Calculated properties

| formula | space group | case | functional | a_iso(¹⁷O) [MHz] | ¹⁷O dipolar hyperfine coupling T (A∥ = a_iso + 2T) [MHz] | ¹⁷O quadrupole coupling constant [MHz] | N↑ − N↓ in the atom's Voronoi cell [electrons] |
|---|---|---|---|---|---|---|---|
| quartz (O2Si) | P3221 | N-on-O substitution next to an As-on-Si substitution, charge +1, spin 1/2, about C1 symmetry, nucleus: O with 2 Si at 1.59 to 1.62 Å, 2.63 Å from the atom with the most spin | DD-PBE0 on HSE06 geometries | -1.60 | -1.12 | -5.44 | 0.004 |
| m-HfO2 | - | Mo interstitial defect, charge +3, spin 1/2, about C1 symmetry, nucleus: O with 3 Hf at 2.12 to 2.38 Å and 1 Mo at 2.15 Å, 2.15 Å from the atom with the most spin | DD-PBE0 on HSE06 geometries | -0.57 | -3.65 | -3.90 | 0.023 |